Computed values

Calculations on Si substituting for Cu at the (112)[1-10] symmetric tilt grain boundary in θ-CuAl2 (1.21 solute atoms per nm²) with r2SCAN meta-GGA (remark: not checked against measurements; may include another fault beside the boundary; a lower structure may exist; the solute's site lies off the boundary plane) yield a segregation energy from the same sort of site in bulk CuAl2 (negative if bound) (most stable site) of 0.20 eV.